Computed values

[DFT (LDA)] BaZn2As2 in Pnma, (010) surface, 8.4 Å film: mean distance to the nearest neighbour = 2.572 Å, distance between the film's outermost nuclei = 6.620 Å, shortest distance between two atoms = 2.380 Å
[DFT-PBE] ZrMoSi in Fmmm, (110) surface, 6.6 Å film: mean distance to the nearest neighbour = 2.612 Å, distance between the film's outermost nuclei = 5.486 Å, shortest distance between two atoms = 2.522 Å
[DFT-PBE] epsilon-TaN(10-10) surface in #189, 10.6 Å film: mean distance to the nearest neighbour = 2.029 Å, distance between the film's outermost nuclei = 9.033 Å, shortest distance between two atoms = 1.927 Å
[DFT-PBEsol] CuCdS2(11-20) surface in #156, 7.6 Å film: mean distance to the nearest neighbour = 2.277 Å, distance between the film's outermost nuclei = 6.551 Å, shortest distance between two atoms = 2.171 Å
[DFT-PBEsol] TiSi, slab model of the (010) surface, about 12 Å thick, with V for the outermost Ti: mean distance to the nearest neighbour = 2.622 Å, height between the outermost atoms = 10.06 Å, distance from a replaced site to the nearest atom of the rest of the film = 2.623 Å
[PBE+D3(BJ)] ordered Mg0.5Zn0.5Br2 in #12, two-dimensional (2D) nanosheet, 2 layers: mean distance to the nearest neighbour = 2.641 Å, height between the outermost atoms = 9.331 Å, mean spacing of the layers = 6.301 Å
[DFT-PBEsol] TiSb2(101) surface in #140, 8.7 Å film: mean distance to the nearest neighbour = 2.775 Å, distance between the film's outermost nuclei = 7.163 Å, shortest distance between two atoms = 2.745 Å
[DFT-PBE] HfSnO4 in Cmmm, (010) surface, 6.9 Å film: mean distance to the nearest neighbour = 2.006 Å, distance between the film's outermost nuclei = 6.486 Å, shortest distance between two atoms = 1.939 Å